Relaxed structures from a DFT study of a neutral Te atom on Si's site in H-covered Si(001)-2×1, strained by −3.0% in its plane

They can include metastable forms and reference structures, such as a clean host or a free molecule. Learned potentials proposed many of the starting structures, and made any amorphous part.

A slab (H48Si223Te), relaxed in r2SCAN+rVV10 with the first 64 atoms held:
272
Lattice="14.9135 0 0 0 14.9135 0 0 0 32.5" pbc="T T F"
H 1.111 1.864 6
H 2.618 1.864 6
H 4.839 1.864 6
H 6.346 1.864 6
H 8.568 1.864 6
H 10.074 1.864 6
H 12.296 1.864 6
H 13.803 1.864 6
H 1.111 5.593 6
H 2.618 5.593 6
H 4.839 5.593 6
H 6.346 5.593 6
H 8.568 5.593 6
H 10.074 5.593 6
H 12.296 5.593 6
H 13.803 5.593 6
H 1.111 9.321 6
H 2.618 9.321 6
H 4.839 9.321 6
H 6.346 9.321 6
H 8.568 9.321 6
H 10.074 9.321 6
H 12.296 9.321 6
H 13.803 9.321 6
H 1.111 13.049 6
H 2.618 13.049 6
H 4.839 13.049 6
H 6.346 13.049 6
H 8.568 13.049 6
H 10.074 13.049 6
H 12.296 13.049 6
H 13.803 13.049 6
Si 0 1.864 6.993
Si 3.728 1.864 6.993
Si 7.457 1.864 6.993
Si 11.185 1.864 6.993
Si 0 5.593 6.993
Si 3.728 5.593 6.993
Si 7.457 5.593 6.993
Si 11.185 5.593 6.993
Si 0 9.321 6.993
Si 3.728 9.321 6.993
Si 7.457 9.321 6.993
Si 11.185 9.321 6.993
Si 0 13.049 6.993
Si 3.728 13.049 6.993
Si 7.457 13.049 6.993
Si 11.185 13.049 6.993
Si 0 0 8.38
Si 3.728 0 8.38
Si 7.457 0 8.38
Si 11.185 0 8.38
Si 0 3.728 8.38
Si 3.728 3.728 8.38
Si 7.457 3.728 8.38
Si 11.185 3.728 8.38
Si 0 7.457 8.38
Si 3.728 7.457 8.38
Si 7.457 7.457 8.38
Si 11.185 7.457 8.38
Si 0 11.185 8.38
Si 3.728 11.185 8.38
Si 7.457 11.185 8.38
Si 11.185 11.185 8.38
Si 1.863 0 9.766
Si 1.864 3.731 9.767
Si 5.593 3.729 9.771
Si 9.321 3.727 9.765
Si 13.05 3.728 9.771
Si 1.864 7.459 9.767
Si 5.592 7.46 9.771
Si 9.321 7.459 9.765
Si 13.05 7.457 9.771
Si 1.863 11.189 9.766
Si 5.592 11.189 9.772
Si 9.32 11.188 9.766
Si 13.052 11.19 9.769
Si 5.592 14.912 9.771
Si 9.321 14.911 9.765
Si 13.053 14.906 9.767
Si 9.325 1.861 11.148
Si 9.323 5.593 11.148
Si 9.318 9.325 11.15
Si 1.861 1.864 11.15
Si 5.591 1.862 11.159
Si 13.063 1.855 11.15
Si 1.861 5.595 11.155
Si 5.589 5.594 11.16
Si 13.049 5.593 11.163
Si 1.857 9.326 11.151
Si 5.587 9.325 11.161
Si 13.055 9.327 11.155
Si 9.317 13.05 11.156
Si 13.046 13.048 11.167
Si 1.86 13.051 11.156
Si 5.588 13.052 11.167
Si 11.195 1.844 12.523
Si 3.719 1.86 12.54
Si 7.463 1.857 12.537
Si 3.722 5.597 12.549
Si 7.462 5.596 12.539
Si 11.178 5.592 12.547
Si 3.714 9.335 12.544
Si 7.457 9.332 12.544
Si 11.184 9.336 12.531
Si 0.008 1.867 12.55
Si 0.004 5.598 12.554
Si 0.003 9.329 12.551
Si 11.174 13.047 12.551
Si 0.002 13.054 12.551
Si 3.717 13.054 12.552
Si 7.457 13.052 12.551
Si 0.005 0.005 13.943
Si 3.708 0.006 13.943
Si 7.461 0.004 13.943
Si 0.012 3.732 13.943
Si 3.703 3.727 13.931
Si 7.464 3.725 13.919
Si 11.201 3.705 13.907
Si 0.006 7.465 13.944
Si 3.696 7.469 13.931
Si 7.46 7.462 13.927
Si 11.191 7.473 13.919
Si 0.002 11.191 13.944
Si 3.705 11.192 13.946
Si 7.456 11.189 13.945
Si 11.165 11.184 13.945
Si 11.172 14.912 13.939
Si 5.584 0.004 15.313
Si 13.044 0.004 15.313
Si 5.59 3.696 15.285
Si 9.339 3.661 15.287
Si 13.049 3.731 15.312
Si 5.583 7.509 15.284
Si 9.33 7.509 15.306
Si 13.044 7.468 15.315
Si 5.58 11.197 15.316
Si 13.039 11.192 15.315
Si 9.316 14.908 15.35
Si 1.856 0.008 15.359
Si 1.864 3.737 15.361
Si 1.857 7.473 15.362
Si 1.853 11.197 15.36
Si 9.307 11.185 15.357
Si 9.57 5.572 16.524
Si 5.392 5.601 16.564
Si 5.568 1.863 16.704
Si 13.043 1.868 16.695
Si 13.058 5.599 16.69
Si 5.563 9.338 16.707
Si 13.037 9.33 16.699
Si 5.577 13.06 16.704
Si 13.038 13.057 16.699
Si 1.85 1.874 16.759
Si 9.319 1.855 16.752
Si 1.852 5.607 16.757
Si 1.844 9.335 16.763
Si 9.306 9.327 16.763
Si 9.307 13.049 16.757
Si 1.85 13.06 16.762
Si 7.414 1.845 18.102
Si 3.737 1.875 18.129
Si 11.208 1.869 18.114
Si 14.87 1.874 18.124
Te 7.457 5.63 18.132
Si 11.241 5.603 18.129
Si 14.877 5.604 18.133
Si 3.732 9.346 18.134
Si 11.201 9.338 18.119
Si 14.864 9.333 18.128
Si 7.402 9.369 18.117
Si 3.743 13.066 18.127
Si 7.411 13.063 18.121
Si 11.201 13.059 18.116
Si 14.869 13.06 18.124
Si 3.718 5.617 18.16
Si 3.753 0.015 19.522
Si 7.392 0.007 19.528
Si 11.213 0.01 19.509
Si 14.852 0.011 19.516
Si 3.746 3.737 19.522
Si 11.217 3.732 19.508
Si 14.852 3.738 19.517
Si 3.737 7.492 19.535
Si 11.205 7.476 19.51
Si 14.842 7.471 19.521
Si 3.749 11.208 19.528
Si 7.385 11.211 19.534
Si 11.209 11.2 19.514
Si 14.848 11.197 19.519
Si 7.383 3.539 19.68
Si 7.358 7.712 19.732
Si 1.843 0.018 20.825
Si 9.308 0.017 20.818
Si 1.84 3.747 20.832
Si 1.828 7.484 20.84
Si 1.838 11.204 20.829
Si 9.303 11.2 20.822
Si 9.344 3.74 20.857
Si 9.335 7.488 20.868
Si 5.568 0.021 21.002
Si 13.029 0.015 20.986
Si 5.524 3.745 21.044
Si 13.029 3.743 20.99
Si 13.018 7.47 20.992
Si 5.563 11.205 21.009
Si 13.025 11.199 20.99
Si 5.5 7.501 21.074
Si 1.845 1.88 22.191
Si 9.307 1.865 22.201
Si 1.838 5.613 22.192
Si 9.29 5.61 22.202
Si 1.837 9.349 22.203
Si 9.31 9.359 22.214
Si 1.834 13.069 22.188
Si 9.296 13.066 22.181
Si 5.556 1.869 22.447
Si 13.026 1.877 22.41
Si 13.021 5.607 22.41
Si 13.02 9.338 22.413
Si 5.558 13.071 22.429
Si 13.019 13.067 22.405
Si 5.555 5.614 22.456
Si 5.54 9.371 22.472
Si 0.065 1.886 23.692
Si 3.598 1.877 23.726
Si 7.527 1.885 23.704
Si 11.081 1.875 23.709
Si 0.059 5.614 23.698
Si 3.593 5.614 23.726
Si 7.522 5.615 23.717
Si 11.072 5.608 23.702
Si 0.055 9.348 23.703
Si 7.525 9.347 23.713
Si 11.083 9.347 23.724
Si 3.585 9.359 23.747
Si 0.054 13.076 23.691
Si 3.596 13.068 23.71
Si 7.525 13.07 23.694
Si 11.068 13.067 23.69
Si 0.622 0.021 24.963
Si 3.013 0.012 24.98
Si 8.104 0.018 24.964
Si 10.498 0.01 24.967
Si 0.626 3.749 24.964
Si 3.017 3.745 24.983
Si 8.105 3.745 24.972
Si 10.499 3.743 24.967
Si 0.62 7.48 24.967
Si 3.011 7.48 24.989
Si 8.106 7.483 24.975
Si 10.5 7.473 24.971
Si 0.605 11.219 24.971
Si 2.994 11.224 24.996
Si 8.107 11.214 24.972
Si 10.502 11.215 24.977
H 0.028 0.027 26.332
H 7.519 0.018 26.337
H 0.034 3.746 26.334
H 7.523 3.745 26.347
H 11.08 3.747 26.342
H 0.028 7.474 26.337
H 11.079 7.454 26.346
H 0.002 11.227 26.337
H 7.523 11.225 26.345
H 11.079 14.91 26.341
H 3.59 0.003 26.357
H 3.591 3.747 26.36
H 3.582 7.468 26.367
H 7.525 7.478 26.35
H 3.571 11.233 26.372
H 11.082 11.238 26.351

A slab (H48Si223Te), relaxed in r2SCAN+rVV10 with the first 64 atoms held:
272
Lattice="14.9135 0 0 0 14.9135 0 0 0 32.5" pbc="T T F"
H 1.111 1.864 6
H 2.618 1.864 6
H 4.839 1.864 6
H 6.346 1.864 6
H 8.568 1.864 6
H 10.074 1.864 6
H 12.296 1.864 6
H 13.803 1.864 6
H 1.111 5.593 6
H 2.618 5.593 6
H 4.839 5.593 6
H 6.346 5.593 6
H 8.568 5.593 6
H 10.074 5.593 6
H 12.296 5.593 6
H 13.803 5.593 6
H 1.111 9.321 6
H 2.618 9.321 6
H 4.839 9.321 6
H 6.346 9.321 6
H 8.568 9.321 6
H 10.074 9.321 6
H 12.296 9.321 6
H 13.803 9.321 6
H 1.111 13.049 6
H 2.618 13.049 6
H 4.839 13.049 6
H 6.346 13.049 6
H 8.568 13.049 6
H 10.074 13.049 6
H 12.296 13.049 6
H 13.803 13.049 6
Si 0 1.864 6.993
Si 3.728 1.864 6.993
Si 7.457 1.864 6.993
Si 11.185 1.864 6.993
Si 0 5.593 6.993
Si 3.728 5.593 6.993
Si 7.457 5.593 6.993
Si 11.185 5.593 6.993
Si 0 9.321 6.993
Si 3.728 9.321 6.993
Si 7.457 9.321 6.993
Si 11.185 9.321 6.993
Si 0 13.049 6.993
Si 3.728 13.049 6.993
Si 7.457 13.049 6.993
Si 11.185 13.049 6.993
Si 0 0 8.38
Si 3.728 0 8.38
Si 7.457 0 8.38
Si 11.185 0 8.38
Si 0 3.728 8.38
Si 3.728 3.728 8.38
Si 7.457 3.728 8.38
Si 11.185 3.728 8.38
Si 0 7.457 8.38
Si 3.728 7.457 8.38
Si 7.457 7.457 8.38
Si 11.185 7.457 8.38
Si 0 11.185 8.38
Si 3.728 11.185 8.38
Si 7.457 11.185 8.38
Si 11.185 11.185 8.38
Si 1.865 -0.001 9.766
Si 5.592 0.003 9.773
Si 1.865 3.726 9.768
Si 5.589 3.713 9.766
Si 9.325 3.708 9.761
Si 13.05 3.724 9.776
Si 1.865 7.457 9.771
Si 5.592 7.459 9.765
Si 9.321 7.454 9.763
Si 13.049 7.453 9.778
Si 1.864 11.188 9.768
Si 5.587 11.21 9.76
Si 9.326 11.2 9.762
Si 13.049 11.182 9.777
Si 9.322 14.911 9.768
Si 13.05 14.91 9.773
Si 5.549 5.588 11.141
Si 9.371 5.582 11.13
Si 5.534 9.337 11.127
Si 9.362 9.328 11.132
Si 1.868 1.862 11.158
Si 5.596 1.863 11.176
Si 9.332 1.857 11.166
Si 13.057 1.859 11.17
Si 1.862 5.591 11.157
Si 13.057 5.588 11.171
Si 1.855 9.324 11.157
Si 13.049 9.315 11.173
Si 13.055 13.047 11.17
Si 1.866 13.051 11.158
Si 5.593 13.057 11.175
Si 9.329 13.051 11.165
Si 7.463 5.382 12.402
Si 7.441 9.545 12.383
Si 0.013 1.86 12.558
Si 3.725 1.858 12.558
Si 7.472 1.853 12.556
Si 11.191 1.853 12.561
Si 0.012 5.587 12.561
Si 3.712 5.58 12.563
Si 11.193 5.577 12.567
Si 0.004 9.319 12.561
Si 3.707 9.334 12.559
Si 11.187 9.32 12.57
Si 0.011 13.048 12.558
Si 11.187 13.047 12.56
Si 3.722 13.053 12.558
Si 7.467 13.063 12.555
Si 11.225 7.446 13.948
Si 0.028 7.452 13.947
Si 3.696 7.458 13.931
Si 0.017 11.184 13.949
Si 7.478 0 13.967
Si 0.021 3.722 13.95
Si 3.719 3.717 13.954
Si 7.482 3.691 13.981
Si 11.193 3.713 13.958
Te 7.511 7.467 13.96
Si 3.716 11.193 13.953
Si 7.473 11.222 13.976
Si 11.188 11.186 13.957
Si 0.02 14.91 13.952
Si 3.723 14.912 13.956
Si 11.186 14.906 13.958
Si 5.598 -0.001 15.328
Si 5.593 3.714 15.326
Si 13.067 3.717 15.331
Si 13.08 7.449 15.341
Si 5.588 11.193 15.327
Si 13.063 11.181 15.329
Si 13.062 14.906 15.328
Si 1.87 3.721 15.372
Si 9.346 3.709 15.379
Si 1.871 7.454 15.381
Si 1.866 11.186 15.37
Si 9.339 11.183 15.372
Si 1.872 14.91 15.369
Si 9.336 14.902 15.375
Si 5.403 7.457 15.489
Si 9.598 7.432 15.601
Si 5.606 1.857 16.719
Si 13.066 1.854 16.714
Si 13.07 5.579 16.715
Si 13.065 9.319 16.713
Si 13.062 13.043 16.714
Si 5.602 13.051 16.718
Si 9.341 1.848 16.783
Si 1.877 1.858 16.774
Si 5.609 5.543 16.75
Si 9.359 5.518 16.841
Si 1.882 5.583 16.773
Si 1.877 9.324 16.772
Si 5.601 9.368 16.755
Si 9.351 9.363 16.828
Si 1.874 13.048 16.772
Si 9.334 13.041 16.779
Si 3.771 1.86 18.138
Si 7.442 1.855 18.136
Si 11.238 1.854 18.142
Si 14.898 1.855 18.138
Si 14.903 5.58 18.138
Si 14.897 9.317 18.137
Si 3.767 13.048 18.137
Si 7.438 13.041 18.136
Si 11.232 13.04 18.138
Si 14.895 13.042 18.137
Si 3.763 5.578 18.152
Si 7.446 5.576 18.16
Si 11.265 5.563 18.169
Si 3.755 9.329 18.155
Si 7.441 9.315 18.156
Si 11.255 9.331 18.161
Si 3.79 3.713 19.544
Si 7.434 3.707 19.544
Si 14.888 3.716 19.533
Si 7.431 7.447 19.54
Si 11.252 7.449 19.531
Si 14.885 7.448 19.525
Si 3.794 7.452 19.53
Si 3.784 11.194 19.543
Si 7.426 11.185 19.539
Si 14.884 11.18 19.532
Si 3.789 14.91 19.53
Si 7.427 14.904 19.53
Si 11.25 14.904 19.532
Si 14.884 14.905 19.531
Si 11.27 3.702 19.556
Si 11.259 11.193 19.552
Si 1.879 3.716 20.841
Si 9.348 3.714 20.84
Si 1.881 7.449 20.83
Si 9.345 7.447 20.837
Si 1.874 11.184 20.841
Si 9.339 11.181 20.838
Si 1.879 14.907 20.834
Si 9.339 14.905 20.831
Si 5.612 3.716 21.014
Si 13.083 3.708 21.026
Si 5.609 7.448 21.01
Si 13.07 7.448 21.008
Si 5.608 11.181 21.012
Si 13.077 11.184 21.023
Si 5.609 14.906 21.005
Si 13.069 14.903 21.011
Si 1.88 1.852 22.2
Si 9.343 1.85 22.197
Si 1.882 5.586 22.191
Si 9.343 5.582 22.193
Si 1.882 9.313 22.19
Si 9.34 9.314 22.192
Si 1.879 13.048 22.2
Si 9.338 13.045 22.195
Si 13.077 1.846 22.441
Si 5.612 1.852 22.431
Si 5.613 5.583 22.428
Si 13.071 5.584 22.43
Si 5.612 9.314 22.427
Si 13.071 9.311 22.43
Si 5.611 13.045 22.429
Si 13.075 13.046 22.439
Si 0.117 1.85 23.721
Si 11.114 1.849 23.71
Si 3.656 1.853 23.708
Si 7.571 1.854 23.707
Si 0.114 5.587 23.707
Si 3.654 5.583 23.702
Si 7.571 5.584 23.703
Si 11.113 5.582 23.706
Si 0.115 9.312 23.706
Si 3.654 9.311 23.702
Si 7.569 9.313 23.704
Si 11.111 9.311 23.704
Si 0.115 13.048 23.721
Si 3.655 13.042 23.707
Si 7.568 13.045 23.707
Si 11.111 13.041 23.706
Si 0.689 3.723 24.974
Si 3.082 3.72 24.97
Si 8.145 3.72 24.97
Si 10.539 3.717 24.971
Si 0.691 7.45 24.973
Si 3.083 7.448 24.969
Si 8.144 7.449 24.969
Si 10.537 7.447 24.969
Si 0.691 11.176 24.973
Si 3.083 11.175 24.969
Si 8.142 11.178 24.969
Si 10.535 11.175 24.969
Si 0.698 14.905 24.992
Si 3.09 14.903 24.979
Si 8.143 14.906 24.977
Si 10.536 14.901 24.977
H 0.111 3.73 26.35
H 3.666 3.724 26.343
H 7.563 3.723 26.344
H 11.119 3.719 26.346
H 3.669 7.448 26.342
H 7.561 7.448 26.342
H 11.118 7.448 26.344
H 0.11 7.452 26.348
H 0.112 11.17 26.349
H 3.668 11.171 26.342
H 7.56 11.177 26.343
H 11.116 11.174 26.344
H 3.682 14.903 26.349
H 0.119 14.906 26.368
H 7.56 14.908 26.35
H 11.119 14.898 26.351

A slab (H47Si223Te), relaxed in r2SCAN+rVV10 with the first 64 atoms held:
271
Lattice="14.9135 0 0 0 14.9135 0 0 0 32.5" pbc="T T F"
H 1.111 1.864 6
H 2.618 1.864 6
H 4.839 1.864 6
H 6.346 1.864 6
H 8.568 1.864 6
H 10.074 1.864 6
H 12.296 1.864 6
H 13.803 1.864 6
H 1.111 5.593 6
H 2.618 5.593 6
H 4.839 5.593 6
H 6.346 5.593 6
H 8.568 5.593 6
H 10.074 5.593 6
H 12.296 5.593 6
H 13.803 5.593 6
H 1.111 9.321 6
H 2.618 9.321 6
H 4.839 9.321 6
H 6.346 9.321 6
H 8.568 9.321 6
H 10.074 9.321 6
H 12.296 9.321 6
H 13.803 9.321 6
H 1.111 13.049 6
H 2.618 13.049 6
H 4.839 13.049 6
H 6.346 13.049 6
H 8.568 13.049 6
H 10.074 13.049 6
H 12.296 13.049 6
H 13.803 13.049 6
Si 0 1.864 6.993
Si 3.728 1.864 6.993
Si 7.457 1.864 6.993
Si 11.185 1.864 6.993
Si 0 5.593 6.993
Si 3.728 5.593 6.993
Si 7.457 5.593 6.993
Si 11.185 5.593 6.993
Si 0 9.321 6.993
Si 3.728 9.321 6.993
Si 7.457 9.321 6.993
Si 11.185 9.321 6.993
Si 0 13.049 6.993
Si 3.728 13.049 6.993
Si 7.457 13.049 6.993
Si 11.185 13.049 6.993
Si 0 0 8.38
Si 3.728 0 8.38
Si 7.457 0 8.38
Si 11.185 0 8.38
Si 0 3.728 8.38
Si 3.728 3.728 8.38
Si 7.457 3.728 8.38
Si 11.185 3.728 8.38
Si 0 7.457 8.38
Si 3.728 7.457 8.38
Si 7.457 7.457 8.38
Si 11.185 7.457 8.38
Si 0 11.185 8.38
Si 3.728 11.185 8.38
Si 7.457 11.185 8.38
Si 11.185 11.185 8.38
Si 1.864 0 9.764
Si 5.593 0 9.77
Si 9.321 0 9.765
Si 13.049 0 9.77
Si 1.864 3.728 9.765
Si 5.593 3.728 9.77
Si 9.321 3.728 9.765
Si 13.049 3.728 9.77
Si 1.864 7.457 9.765
Si 5.593 7.457 9.77
Si 9.321 7.457 9.765
Si 13.049 7.457 9.77
Si 1.864 11.185 9.765
Si 5.593 11.185 9.77
Si 9.321 11.185 9.765
Si 13.049 11.185 9.77
Si 1.865 1.864 11.151
Si 5.592 1.864 11.162
Si 9.321 1.864 11.151
Si 13.049 1.864 11.161
Si 1.864 5.592 11.151
Si 5.592 5.592 11.162
Si 9.321 5.592 11.151
Si 13.05 5.592 11.161
Si 1.864 9.321 11.151
Si 5.592 9.321 11.162
Si 9.321 9.321 11.151
Si 13.049 9.321 11.161
Si 1.865 13.05 11.151
Si 5.592 13.05 11.162
Si 9.321 13.049 11.151
Si 13.049 13.05 11.162
Si 0.007 1.864 12.544
Si 3.722 1.863 12.546
Si 7.463 1.864 12.545
Si 11.179 1.862 12.546
Si 0.007 5.593 12.545
Si 3.722 5.591 12.546
Si 7.463 5.593 12.545
Si 11.179 5.591 12.545
Si 0.006 9.322 12.545
Si 3.722 9.321 12.546
Si 7.463 9.322 12.545
Si 11.179 9.32 12.545
Si 3.722 13.049 12.546
Si 11.179 13.049 12.546
Si 0.007 13.051 12.545
Si 7.463 13.05 12.545
Si 0.012 0.001 13.934
Si 3.717 -0.001 13.936
Si 7.467 0 13.935
Si 11.175 -0.001 13.936
Si 0.012 3.728 13.933
Si 3.717 3.727 13.935
Si 7.468 3.728 13.934
Si 11.175 3.727 13.934
Si 0.012 7.457 13.933
Si 3.717 7.456 13.934
Si 7.467 7.457 13.933
Si 11.175 7.455 13.933
Si 0.012 11.187 13.932
Si 3.716 11.185 13.935
Si 7.467 11.186 13.934
Si 11.175 11.184 13.934
Si 1.864 0.001 15.347
Si 5.593 0 15.305
Si 9.321 0 15.346
Si 13.051 -0.001 15.303
Si 1.863 3.727 15.346
Si 5.593 3.727 15.303
Si 9.321 3.726 15.344
Si 13.051 3.726 15.301
Si 1.864 7.457 15.346
Si 5.592 7.457 15.302
Si 9.321 7.456 15.343
Si 13.05 7.456 15.302
Si 1.863 11.187 15.345
Si 5.592 11.187 15.302
Si 9.321 11.186 15.344
Si 13.051 11.187 15.301
Si 1.864 1.864 16.746
Si 5.592 1.864 16.686
Si 9.321 1.864 16.745
Si 13.053 1.863 16.685
Si 1.863 5.592 16.743
Si 5.59 5.592 16.682
Si 9.322 5.591 16.74
Si 13.054 5.59 16.681
Si 1.862 9.322 16.743
Si 5.59 9.322 16.682
Si 9.321 9.321 16.739
Si 13.053 9.322 16.681
Si 1.863 13.05 16.744
Si 5.591 13.049 16.687
Si 9.32 13.049 16.744
Si 13.052 13.049 16.685
Si 3.759 1.867 18.106
Si 7.426 1.859 18.105
Si 11.218 1.861 18.102
Si 14.884 1.859 18.107
Si 3.757 5.593 18.102
Si 7.426 5.586 18.098
Si 11.219 5.589 18.096
Si 14.884 5.588 18.106
Si 3.757 9.326 18.102
Si 7.426 9.322 18.098
Si 11.218 9.327 18.096
Si 14.883 9.319 18.106
Si 7.426 13.048 18.105
Si 14.883 13.048 18.107
Si 3.757 13.053 18.105
Si 11.216 13.054 18.101
Si 3.768 0.003 19.495
Si 11.233 0.001 19.496
Si 3.771 3.733 19.496
Si 7.41 3.727 19.493
Si 11.239 3.727 19.489
Si 14.873 3.724 19.495
Si 3.763 7.46 19.487
Si 7.406 7.454 19.482
Si 11.245 7.458 19.476
Si 14.872 7.453 19.495
Si 3.769 11.189 19.494
Si 7.409 11.181 19.493
Si 11.237 11.189 19.489
Si 14.872 11.183 19.495
Si 7.409 14.91 19.498
Si 14.868 14.91 19.499
Si 1.862 0 20.802
Si 1.865 3.727 20.804
Si 9.325 3.711 20.786
Si 1.864 7.457 20.804
Si 9.328 7.455 20.762
Si 1.864 11.187 20.804
Si 9.324 11.198 20.787
Si 9.322 14.912 20.797
Si 5.587 0 20.968
Si 5.593 3.722 20.97
Si 13.053 3.718 20.968
Si 5.587 7.457 20.954
Si 13.048 7.455 20.967
Si 5.591 11.193 20.968
Si 13.051 11.191 20.969
Si 13.048 14.911 20.974
Si 9.353 5.597 22.12
Si 9.348 9.313 22.122
Si 1.862 1.863 22.164
Si 9.323 1.86 22.163
Si 1.863 5.592 22.163
Si 1.862 9.322 22.162
Si 1.861 13.051 22.164
Si 9.322 13.05 22.163
Si 5.58 1.861 22.393
Si 13.054 1.861 22.397
Si 5.555 5.602 22.378
Si 13.068 5.588 22.381
Si 5.553 9.314 22.376
Si 13.065 9.321 22.382
Si 13.053 13.048 22.397
Si 5.579 13.053 22.392
Si 7.558 5.503 23.576
Si 7.551 9.412 23.576
Si 0.093 1.864 23.679
Si 3.63 1.859 23.678
Si 7.541 1.851 23.662
Si 11.096 1.851 23.674
Si 11.1 5.543 23.654
Si 0.096 5.592 23.682
Si 3.623 5.588 23.691
Si 0.095 9.326 23.681
Si 3.622 9.321 23.69
Si 11.097 9.358 23.654
Si 3.63 13.049 23.678
Si 0.093 13.053 23.679
Si 7.54 13.065 23.661
Si 11.094 13.052 23.675
Si 0.666 0.002 24.947
Si 8.123 0 24.948
Si 0.665 3.726 24.947
Si 8.122 3.707 24.937
Si 0.66 7.459 24.946
Si 10.637 7.45 24.88
Si 0.665 11.191 24.947
Si 8.117 11.208 24.937
Si 10.507 11.197 24.95
Si 3.059 14.911 24.948
Si 10.514 14.908 24.948
Si 3.058 3.719 24.95
Si 10.512 3.706 24.951
Si 3.053 7.455 24.954
Si 3.058 11.19 24.95
Te 8.003 7.456 25.222
H 0.084 0.003 26.322
H 7.533 0.002 26.319
H 0.084 3.732 26.322
H 3.641 3.722 26.325
H 11.09 3.738 26.326
H 7.502 3.782 26.293
H 0.076 7.46 26.321
H 3.636 7.453 26.328
H 11.09 7.452 26.301
H 7.498 11.139 26.294
H 0.083 11.187 26.322
H 3.64 11.184 26.325
H 11.085 11.163 26.325
H 3.643 14.91 26.322
H 11.094 14.908 26.324
